With r²SCAN, we obtain for CdGa4As4S [R3m] an average volume per atom of 23.2 Å³ per atom.
Calculations on monoclinic Pd2GaSb [P2_1/m] (NM calculation) with r²SCAN yield an average volume per atom of 18.0 Å³ per atom.
Calculations on Ag3PSe4 [Pmn21] with r²SCAN yield an average volume per atom of 24.4 Å³ per atom.
With r²SCAN, we obtain for trigonal Ag2GaAlO4 [P-3m1] an average volume per atom of 11.5 Å³ per atom.
Calculations on triclinic AgZn3GaS5 [P1] with r2SCAN+rVV10 yield an average volume per atom of 20.1 Å³ per atom.
Calculations on orthorhombic SnIrO4 [Cmmm] with r²SCAN yield an average volume per atom of 11.5 Å³ per atom.
Calculations on Y3IrO [Cmcm] with vdW-DF-cx yield an average volume per atom of 19.8 Å³ per atom.
With r²SCAN, we obtain for MgAlCrO4 spinel [Imma] an average volume per atom of 9.9 Å³ per atom.